hybrid DFT (HSE06) predicts that orthorhombic chlorine(IV) oxide [Pbca, No. 61] has a calculated band-gap energy of 1.46 eV.
hybrid DFT (HSE06) predicts that rhombohedral RbHoTe₂ [R3̄m, No. 166] (remark: 4f levels left out) has a calculated band-gap energy of 1.96 eV.
r2SCAN+rVV10 gives orthorhombic RbBeP [Pnma, No. 62] a calculated band-gap energy of 2.32 eV.
DFT (r2SCAN) gives tetragonal FeNi₆Ga [P4/mmm, No. 123] a calculated band-gap energy of 0.00 eV.
hybrid DFT (HSE06) gives monoclinic Zr₂Se₃ [C2/m, No. 12] a calculated band-gap energy of 0.00 eV.
hybrid DFT (HSE06) gives TlPuS2 [P63/mmc] a calculated band-gap energy of 1.69 eV.
hybrid DFT (HSE06) predicts that monoclinic Cs₃La₂PuTe₆ [C2/m, No. 12] has a calculated band-gap energy of 1.92 eV.
hybrid DFT (HSE06) gives C11H21N2O5P [P21] a calculated band-gap energy of 5.40 eV.